Simulation summary

* gaseous OsF4, name: osmium tetrafluoride: binary-encounter-Bethe (BEB) theory on Hartree-Fock orbitals with an ωB97M-V threshold (remark: not checked against measurements; Hartree-Fock's electronic state may differ from DFT's; a ground state's spin is unsure) peak total electron-impact ionization cross section 7.54 Å², electron energy at the peak of the ionization cross section 121 eV
* gaseous ZrCl2(NH2)2, name: diamidodichlorozirconium: binary-encounter-Bethe (BEB) theory on Hartree-Fock orbitals with an ωB97M-V threshold (remark: not checked against measurements; Hartree-Fock's electronic state may differ from DFT's) peak total electron-impact ionization cross section 15.0 Å², electron energy at the peak of the ionization cross section 74 eV
* gaseous CrO2Me2, name: dimethyldioxochromium: binary-encounter-Bethe (BEB) theory on Hartree-Fock orbitals with an ωB97M-V threshold (remark: not checked against measurements; its ionization threshold is unsure; Hartree-Fock's electronic state may differ from DFT's) peak total electron-impact ionization cross section 11.1 Å², electron energy at the peak of the ionization cross section 90 eV
* gaseous Si(OMe)3(OCH2CF3), name: trimethoxy(2,2,2-trifluoroethoxy)silane: binary-encounter-Bethe (BEB) theory on Hartree-Fock orbitals with an ωB97M-V threshold (remark: not checked against measurements) peak total electron-impact ionization cross section 22.0 Å², electron energy at the peak of the ionization cross section 96 eV